DFT results

Calculations on the reaction SiHCl3(g) → SiCl3* + H* (dissociative adsorption) at the two atoms of one dimer (bare Si and bare Si) on H-terminated Si(001)-(2×1) except at the reaction site (slab model with a 2.36 nm² lateral cell) with transition-state theory on HSE06-D3(BJ)//r2SCAN+rVV10 (remark: r2SCAN+rVV10 missed its lab check on barriers) yield a log10 of the rate in s⁻¹ per unoccupied site for gas-phase reactant at 1 Torr crossing the barrier at 400 °C of 2.5, a log10 of the rate in s⁻¹ per unoccupied site for gas-phase reactant at 1 Torr crossing the barrier at 600 °C of 2.2, a log10 of the rate in s⁻¹ per unoccupied site for gas-phase reactant at 1 Torr crossing the barrier at 800 °C of 2.1, a log10 of the rate in s⁻¹ per unoccupied site for gas-phase reactant at 1 Torr crossing the barrier at 1000 °C of 2.1, a log10 of the rate constant in s⁻¹ from the adsorbed state at 400 °C of 9.9 and a log10 of the rate constant in s⁻¹ from the adsorbed state at 600 °C of 10.3.

With transition-state theory on ωB97M-V//r2SCAN+rVV10 with a CCSD(T) cluster correction, we obtain for the etch step (*CH2)2(*O)SiF + H(g) → (*CH2)(*O)SiHF + *CH2• (H• breaking the Si-C back bond, from the Si side; CH2 in place of two of the site's O neighbours) on hydroxylated α-cristobalite SiO2(101) with 4.9 single silanols per nm² (periodic surface cell, 1.63 nm² in area) (remark: this method missed its lab check on barriers; semilocal DFT tends to lower or remove radicals' barriers) a base-10 logarithm of the forward rate per unoccupied site in s⁻¹, from the gas at 1 Torr, 25 °C of -12.1, a base-10 logarithm of the forward rate per unoccupied site in s⁻¹, from the gas at 1 Torr, 250 °C of -4.9 and a base-10 logarithm of the forward rate per unoccupied site in s⁻¹, from the gas at 1 Torr, 600 °C of -1.2.

With transition-state theory on r2SCAN+rVV10, we obtain for the etch step (*Si)2GeF2 + HF(g) → (*Si)GeF3 + *SiH (HF breaking the Ge-Si back bond; once the site has reacted with 1 F2) on Si0.5Ge0.5(100) 2×1 with a single F bonded to each dimer atom (1.22 nm² cell, Ge site starting with 1.72 and 1.77 Å bonds to F and 2.39 and 2.40 Å bonds to Si) (remark: this method missed its lab check on barriers; one random arrangement of the alloy) a base-10 logarithm of the forward rate per unoccupied site in s⁻¹, from the gas at 1 Torr, 25 °C of -18.6, a base-10 logarithm of the forward rate per unoccupied site in s⁻¹, from the gas at 1 Torr, 250 °C of -9.4, a base-10 logarithm of the forward rate per unoccupied site in s⁻¹, from the gas at 1 Torr, 600 °C of -4.4, a log10 of the rate constant (s⁻¹) from the adsorbed state at 25 °C of -17.2, a log10 of the rate constant (s⁻¹) from the adsorbed state at 250 °C of -4.4 and a log10 of the rate constant (s⁻¹) from the adsorbed state at 600 °C of 2.5.